compound  case  theory  remark  Hf-177 isotropic HFCC [MHz]  ¹⁷⁷Hf dipolar HFC A_dip (A∥ = A_iso + 2A_dip) [MHz]
m-HfO2  lithium at the hafnium position, charge -2, spin 1/2, about C1 symmetry, nucleus: Hf with 7 O at 2.04 to 2.26 Å, 4.76 Å from the atom with the most spin  PBEsol on HSE06 geometries  this charge is never the stable one; the isotropic part lacks core polarization  -0.15  0.69